DFT results

Within DLPNO-CCSD(T)/CBS//B3LYP-D4 plus ωB97M-V/SMD solvation, Si–C scission (cluster: Si(OH)F₂-CH₃, model for: low-k OSG, etchant: aq. OH⁻) (3 additional explicit H₂O, etchant at 1 mol L⁻¹, associative reaction path) (remark: this method missed its lab check) is found to have a Gibbs energy barrier at 25 °C (largest rise from the reactants or any minimum reached first) of 155.6 kJ/mol and a log10 of the Eyring rate per bond in s⁻¹ (25 °C, 1 mol/L of etchant) of -14.5.
The reaction O-H* + Hf(OtBu)4 → O-Hf(OtBu)3* + tBuOH (Hf(OtBu)4 = tetrakis(tert-butoxo)hafnium) at a full inhibitor layer of bis(dimethylamino)dimethylsilane (bound by SiMe2(NMe2)2 + H* → SiC4H12N* + C2H7N; 1.7 per nm²) on a-HfO₂ (6.7 OH/nm²) (surface cell area 1.19 nm²) was studied in r2SCAN+rVV10 (remark: not checked against measurements; a higher saddle may lie on the way; a surface atom is drawn up, over an unknown barrier; an unconfirmed saddle; one patch of a glass that a learned potential made), where its transition-state energy (relative to the separated reactants) equals 0.59 eV and its shift of the transition-state energy by the inhibitor (inhibited less uninhibited surface, each at its best site) equals 2.67 eV.
A free-standing 1.15 nm diameter [110] nanowire of Cu (copper) in Fm3̄m, #225 (23 atoms in one repeat length) was studied in DFT (r2SCAN) (remark: this method missed its lab check on elements' work functions), where its work function equals 4.52 eV.
Within PBEsol on r2SCAN geometries, the recoil ejection of NH2 from the surface of amorphous Si2N2O with 1.7 NH2, 3.4 OH and 3.4 NH per nm² (T = 0 K, supercell area 1.18 nm², outward normal recoil of the whole NH₂ species, with its N atom 0.66 Å deeper than the topmost atom and 1 N–Si bond to the surface) (remark: not checked against measurements; a learned potential made the glass) is found to have a frozen-atom removal energy (to take neutral NH2 far away with every atom frozen) of 5.32 eV.
Au on Ga's site in InGaZnO4 in P2/m (Ga and Zn ordered in rows, charge 0, atom: O with 1 Ga at 2.03 Å, 2 Zn at 2.03 to 2.04 Å and 1 Au at 2.04 Å, 2.0 Å from the defect) was studied in DFT (r2SCAN), where its Bader charge of O (ground state) equals -1.12 e and its change in the Bader charge of O (from the perfect crystal) equals 0.18 e.
a 180° domain wall of (100) orientation in Hf₀.₅Zr₀.₅O₂ in its polar orthorhombic Pca2_1 structure (with the tetragonal pattern kept and the polar layers in register, cations ordered in planes that alternate along c, at +1% biaxial strain across the polar axis) was studied in r2SCAN+rVV10 (remark: not checked against measurements; the cell's two walls differ), where its wall energy equals 227.6 mJ/m², its barrier for the whole wall to move one step (with oxygen staying in its cation tetrahedron) equals 108.1 mJ/m² and its field that removes the barrier for the whole wall to move at 0 K (with oxygen staying in its cation tetrahedron) equals 13 MV/cm.
Within r2SCAN on HSE06 geometries, W on Si's site in 4H-SiC in P63mc (4H polytype, charge 0, spin 1, on the quasi-cubic site of Si, about C3v symmetry, nucleus: Si with 4 C at 1.87 to 1.89 Å, 3.2 Å from the atom with the most spin, mean of 3 alike) is found to have a net spin on the atom (in its Voronoi cell) of 0.024 electrons.
Within optB88-vdW//rev-vdW-DF2, cyclo[C(CHC)CCCHCH](ads) → CCHCHC(C)CHC(ads) on Ir(111) (remark: not checked against measurements) is found to have a reaction energy (each species adsorbed separately) of -0.80 eV.
An In atom (bonded to 5 O at 2.06 to 2.28 Å) in amorphous In-Ga-Zn oxide (In:Ga:Zn = 5:1:3) (defect-free, quenched sample 3) was studied in LAK on r2SCAN geometries (remark: such values missed their lab check, which had only other elements; a learned potential made the glass), where its quadrupole coupling C_Q of ¹¹⁵In equals -210 MHz.
Sc-doped wurtzite GaN with Sc on 33.3% of cation sites (single-domain (0001) epitaxial film, -3% biaxial strain, alloy modeled by one Ga₃₂Sc₁₆N₄₈ SQS) was studied in DFT (LDA) (remark: not checked against measurements), where its piezoelectric constant e33 equals 0.84 C/m², its piezoelectric constant e31 equals -0.67 C/m², its piezoelectric constant e15 equals -0.47 C/m² and its piezoelectric constant e31,f of a clamped film equals -1.05 C/m².
Within transition-state theory on r2SCAN+rVV10, the reaction MoCl5 → MoCl4* + Cl* at a full inhibitor layer of benzotriazole (bound by benzotriazole → C6H4N3* + ½ H2; 5.0 per nm²) on clean (100) surface of TiN (1.78 nm² supercell, gas pressure 10 Pa) (remark: not checked against measurements; from a constrained structure, not a true saddle; its electronic state is in doubt; the adsorbed precursor is ionized, so this holds only at about one per cell; with estimated vibrations) is found to have a Arrhenius activation energy of the reaction from the adsorbed state (400 °C) of 4.54 eV, a log10 of the prefactor of the reaction from the adsorbed state in s⁻¹ (400 °C) of 10.8 and a log10 of the rate constant of the reaction from the adsorbed state in s⁻¹ (400 °C) of -23.2.
N on Si's site in zinc-blende SiGe in F-43m (an ordered alloy, in its lowest form at each charge) was studied in hybrid DFT (HSE06) (remark: the same atoms are lower as another defect; not checked against measurements), where its lowest principal value of the elastic dipole (positive if it expands the crystal) (charge -1, Fermi level at the valence band top) equals -16.1 eV, its middle principal value of the elastic dipole (positive if it expands the crystal) (charge -1, Fermi level at the valence band top) equals -16.1 eV and its highest principal value of the elastic dipole (positive if it expands the crystal) (charge -1, Fermi level at the valence band top) equals 3.7 eV.
Within HSE06 on r2SCAN geometries, an In atom (bonded to 6 O; 2.25 Å from the defect) at an O vacancy holding one H (charge -1; as H on metal; the missing O was bonded to 1 In, 2 Ga and 1 Zn; nearest metals Ga at 1.8 Å, In at 2.0 Å, In at 2.2 Å, Zn at 2.5 Å and In at 3.2 Å) in amorphous multicomponent oxide with In, Ga and Zn cations in a mole ratio of 1:2:1 (remark: such values missed their lab check, which had only other elements; a learned potential made the glass; the structure isn't a minimum in HSE06; metals trap two of the electrons, and in HSE06 such forms are almost never as stable as charge +1) is found to have a quadrupole coupling C_Q of ¹¹⁵In of -140 MHz.
Within r2SCAN+rVV10, an unsupported (011) nanosheet comprising 7 cationic layers of m-ZrO₂ (P21/c) (without adsorbed species) (remark: not checked against measurements) is found to have a mean bond length of O bound to 2 cations (at the face with the lower vacuum level) of 1.98 Å, a mean Bader charge of O bound to 2 cations (at the face with the lower vacuum level) of -1.21 e, a mean bond length of O bound to 3 cations (at the face with the lower vacuum level) of 2.14 Å and a mean Bader charge of O bound to 3 cations (at the face with the lower vacuum level) of -1.33 e.
A Fe_Si center in alpha-quartz silicon dioxide (M_tot = 5 μ_B at q = -1, M_tot = 4 μ_B at q = -2) was studied in HISS (remark: this method missed its lab check), where its transition level above valence band (-1/-2) equals 7.51 eV and its transition level below conduction band (-1/-2) equals 1.46 eV.
Within DFT (r2SCAN), 3C-SiC (space group F-43m) doped with 3.0×10²¹ cm⁻³ P occupying 6.25% of the Si sites (neutral dopants in a periodic supercell, undoped r2SCAN lattice parameters, without SOC) (remark: not checked against measurements) is found to have a Fermi level above the conduction band edge (undoped host with as many electrons in rigid bands) of 0.960 eV and a density of states at the Fermi level (undoped host with as many electrons in rigid bands) of 5.6e+21 per eV per cm³.
Be-doped rock-salt MgO (8 Be replacing Mg in 16 formula units) (space group P1, single quasi-random configuration, relaxed stress-free cell) was studied in r2SCAN+rVV10 (remark: not checked against measurements; the rock-salt cell is probably only metastable), where its effective coordination number of Mg equals 5.4, its largest displacement of Mg from its ideal site equals 0.48 Å and its largest displacement of O from its ideal site equals 0.64 Å.
Within scalar-relativistic r2SCAN, a pair of neutral Na and W atoms in vacuum (most stable electronic state found, plus sign indicates excess positive charge on the W side) is found to have a dipole moment (0.25 Å apart) of 0.72 D, a dipole moment (0.3 Å apart) of 1.44 D, a dipole moment (0.35 Å apart) of 1.20 D, a dipole moment (0.4 Å apart) of 0.94 D, a dipole moment (0.45 Å apart) of 0.34 D and a dipole moment (0.5 Å apart) of -0.53 D.
dissociation of adsorbed SiHCl₂ into adsorbed SiCl₂ and an adsorbed H atom on Si-terminated PtSi(011) (axes b < a < c) was studied in RPBE//rev-vdW-DF2, where its activation barrier from the adsorbed reactant equals 0.78 eV.
Within PBEsol ΔSCF on r2SCAN+rVV10 geometries, a surface Ru atom (bonded to 9 Ru, and to Si of the adsorbate; level with the adsorbate-free surface's top heavy atom; one of 2 alike) beside reacted SiH2 (split into SiH (on Ru) and H (on Ru)) on pristine Ru(0001) (coverage = 0.99/nm2) (remark: its lab check passed, but had no case like this; other products may be lower) is found to have a core-level Ru 3d5/2 binding energy (from the Fermi level, calibrated to one measured line) of 279.60 eV and a core-level Ru 3d5/2 binding-energy shift (relative to the substrate's own line) of -0.39 eV.
Within rev-vdW-DF2, an ordered monolayer of the carboxylic acid C5H10O2 (R-COOH → RCOO* + H*, R = butyl, H* on a surface anion) on bare α-Al2O3(0001) (3.41 molecules per nm², 2 per cell) (remark: a surface atom has sunk, which raises the work function, and another form may be as low) is found to have a number of gauche bonds in the tails of 0 per cell, a mean number of bonds to the surface of 1 per molecule and a mean bond length from the molecule's O to the surface's Al of 1.79 Å.
Within RPBE//rev-vdW-DF2, splitting of chemisorbed SiCl₄ into adsorbed SiCl₃ and a chlorine adatom on Si-terminated NiSi₂(111) (remark: not checked against measurements) is found to have a reaction energy (each species adsorbed separately) of -0.80 eV.
A Si atom (bonded to 2 H, and to 3 Mo of the surface) of intact adsorbed Si2H6 on Mo(110) slab with a p(2×1) array of O adatoms in threefold-coordinated hollows (½ monolayer) (coverage = 0.89/nm2) was studied in RPBE ΔSCF on r2SCAN+rVV10 geometries (remark: not checked against measurements; partly dissociated, with a bond stretched by over 18%), where its core-level Si 2p3/2 binding-energy shift (relative to Si bonded to 3 H and Si in gaseous Si2H6, after adding the adsorbate-free surface's work function) equals -2.20 eV.
SiGe (F-43m) with Bi on 6.25% of the Ge sites (1.5×10²¹ cm⁻³) (ordered alloy, periodic array of neutral dopants, at the undoped r2SCAN lattice, no spin-orbit coupling) was studied in DFT (r2SCAN) (remark: not checked against measurements), where its number of free electrons per dopant equals 1.
Within LC-ωPBE-D3(BJ)/SMD//B3LYP-D4 with no outer waters and a literature proton hydration energy, the aqueous half-reaction [Cu(CHO2)(H2O)5]⁺ + e⁻ ⇌ [Cu(CHO2)(H2O)2] + 3 H2O (ligand, in any protonation state: formate) (remark: the same calculation in ωB97M-V/SMD missed its lab check; the method's mean absolute error on like measurements is 0.44 V) is found to have a standard reduction potential vs SHE of 0.67 V.
The etch step (*Si)2(*SiCl)SiCl + HF(g) → (*Si)2(*SiCl)SiF + HCl(g) (HF replacing Cl) on (2×1)-reconstructed Si(100) surface with each dimer atom capped by a single Cl (cell area 1.18 nm²) was studied in rev-vdW-DF2//r2SCAN+rVV10 (remark: r2SCAN+rVV10 missed its lab check on barriers), where its activation barrier (from the adsorbed state) equals 0.94 eV, its transition-state energy (relative to the separated reactants) equals 0.81 eV and its reverse barrier (from the adsorbed products) equals 1.09 eV.
A N_Al center in wurtzite aluminum nitride in P6₃mc, #186 (total magnetic moment 0 μB for q = 0 and 1 μB for q = -1, metastable configuration at q = -1) was studied in hybrid DFT (HSE06) (remark: a lower electronic state was found; such values missed their lab check), where its relaxation energy (charge 0, from the geometry of charge -1) equals 1.33 eV, its Huang Rhys factor (charge 0, from the geometry of charge -1) equals 19, its effective phonon energy (charge 0, along the 0/-1 configuration coordinate) equals 66 meV, its relaxation energy (charge -1, from the geometry of charge 0) equals 2.44 eV, its Huang Rhys factor (charge -1, from the geometry of charge 0) equals 58 and its effective phonon energy (charge -1, along the 0/-1 configuration coordinate) equals 40 meV.
the aqueous speciation reaction [Ta(H₃SiO₄)(OH)₄(H₂O)] + H₄SiO₄ = [Ta(H₃SiO₄)₂(OH)₃(H₂O)] + H₂O (ligand, in any protonation state: silicate) was studied in ωB97M-V/C-PCM//B3LYP-D4 with no outer waters (remark: not checked against measurements, and ωB97M-V/SMD's mean absolute error on binding constants is 8.1 log units), where its log10 of the equilibrium constant at 25 °C equals 2.1.
A vacancy of Ga next to a vacancy of N in wurtzite GaN in P63mc (net spin 2 μB at charge +2 and 1 μB at charge +1) was studied in DFT (r2SCAN) (remark: this method missed its lab check), where its transition level above valence band (+2/+1) equals 0.35 eV and its transition level below conduction band (+2/+1) equals 2.01 eV.
gaseous GeBr2I (name: dibromoiodogermyl radical) was studied in B2GP-PLYP-D3(BJ)//ωB97X-D3(BJ) (remark: not checked against measurements), where its vertical ionization energy equals 8.67 eV, its adiabatic ionization energy equals 7.86 eV and its adiabatic electron affinity equals 3.75 eV.
Within binary-encounter-Bethe (BEB) theory on Hartree-Fock orbitals with an ωB97M-V threshold, gaseous P(OH)3 (name: trihydroxyphosphine) (remark: not checked against measurements) is found to have a total electron-impact ionization cross section at 10 eV of 0.00957 Å², a total electron-impact ionization cross section at 12 eV of 0.276 Å², a total electron-impact ionization cross section at 15 eV of 0.706 Å², a total electron-impact ionization cross section at 20 eV of 2.02 Å², a total electron-impact ionization cross section at 30 eV of 4.51 Å² and a total electron-impact ionization cross section at 50 eV of 6.91 Å².
Interstitial Cl in HfAl in Cmcm was studied in r2SCAN + defect scattering theory (remark: not checked against measurements), where its residual resistivity in the dilute limit (averaged over directions) equals 28.4 μΩ cm per at.%, its residual resistivity in the dilute limit (along a) equals 11.9 μΩ cm per at.%, its residual resistivity in the dilute limit (along b) equals 38.8 μΩ cm per at.% and its residual resistivity in the dilute limit (along c) equals 34.4 μΩ cm per at.%.